Computed values

When CoCN2 in P63/mmc is calculated with EV93, the DOS near EF (about ±0.2 eV) is 0.351 states/eV per atom.
When ordered GaP0.875Sb0.125 in I-42m (+0.8% biaxial strain parallel to (001)) is calculated with TPSS, the theoretical Eg^dir is 1.250 eV.